{"formula": "rhombohedral MnP₂S₆", "sg": "R3", "xc": "r2SCAN+rVV10", "B/G": 1.55, "longitudinal speed of sound [km/s]": 4.25, "transverse sound velocity [km/s]": 2.50, "Debye velocity [km/s]": 2.77, "Debye temperature [K]": 300, "amorphous limit of the lattice thermal conductivity [W/(m K)]": 0.68}
{"formula": "tetragonal BiPd₅Se", "sg": "P4/mmm", "xc": "r2SCAN", "remark": "metallic, and in good metals electrons carry most of the heat", "B/G": 5.67, "longitudinal speed of sound [km/s]": 3.84, "transverse sound velocity [km/s]": 1.45, "Debye velocity [km/s]": 1.65, "Debye temperature [K]": 189, "amorphous limit of the lattice thermal conductivity [W/(m K)]": 0.56}